Simulation summary

Crystal; Space group; Method; Result
MgMoF6; R-3; r2SCAN+U; "electron effective mass for density of states calculations 13 m0; effective density of states in the conduction band at 300 K 1.2e+21 cm⁻³; energy difference from the first conduction band to the next with the same spin 3.17 eV; separation between the spin-up and spin-down conduction band minima 1.16 eV; hole effective mass 19 m0; m*_DOS,h 21 m0"
CuInSb2Se5; Cmc21; r2SCAN+rVV10; "electron effective mass for density of states calculations 0.24 m0; effective density of states in the conduction band at 300 K 2.9e+18 cm⁻³; splitting between the lowest and second-lowest conduction bands 0.36 eV; hole effective mass 0.76 m0; m*_DOS,h 1.7 m0; effective density of states in the valence band at 300 K 5.4e+19 cm⁻³"
NbSeS; R3m; r2SCAN+rVV10; "electron effective mass for density of states calculations 5.7 m0; effective density of states in the conduction band at 300 K 3.4e+20 cm⁻³; energy difference from the first conduction band to the next with the same spin 0.09 eV; hole effective mass 3.1 m0; m*_DOS,h 9.2 m0; effective density of states in the valence band at 300 K 7e+20 cm⁻³"
Ca2Y3NpN6; C2/m; r²SCAN; "electron effective mass for density of states calculations 0.58 m0; effective density of states in the conduction band at 300 K 1.1e+19 cm⁻³; energy difference from the first conduction band to the next with the same spin 0.48 eV; hole effective mass 2.9 m0; m*_DOS,h 3.8 m0; effective density of states in the valence band at 300 K 1.8e+20 cm⁻³"